formula	symmetry	system	functional	result
Si6CSn2Ge3	#8	-	GGA-PBE	electronic DOS in a window of about ±0.4 eV centered on the Fermi energy 0.183 states/eV per atom
Ti3Co3Ge2Si	#143	Ga_Ge defect (next to 6 Co and 3 Ti), site fraction 1/6	GGA-PBEsol	electronic DOS in a window of about ±0.4 eV centered on the Fermi energy 0.727 states/eV per atom
TiVO4	Pc	-	GGA-PBE	electronic DOS in a window of about ±0.4 eV centered on the Fermi energy 0.339 states/eV per atom; spin polarization near EF 89.62 %; maximum site-projected spin moment 0.743 Bohr magnetons
TiTa3Al2C2	#156	B_C defect (next to 6 Ta), site fraction 1/8	r²SCAN	electronic DOS in a window of about ±0.4 eV centered on the Fermi energy 0.307 states/eV per atom
zinc silicon phosphide (ZnSiP2)	#156	-	GGA-PBEsol	electronic DOS in a window of about ±0.4 eV centered on the Fermi energy 0.209 states/eV per atom
Ti2ZrNbSi8	#8	-	GGA-PBEsol	electronic DOS in a window of about ±0.4 eV centered on the Fermi energy 0.340 states/eV per atom; E_mix (ref. TiNbSi4 and TiZrSi4, both Amm2) 2.497 meV/atom
ordered Sn0.5Ge0.3Si0.2	#160	-	r²SCAN	electronic DOS in a window of about ±0.4 eV centered on the Fermi energy 0.090 states/eV per atom
PbGe3	#115	V_Ge⁰ defect (next to 2 Ge and 2 Pb), 32-atom supercell	PBE+rVV10L	electronic DOS in a window of about ±0.4 eV centered on the Fermi energy 0.321 states/eV per atom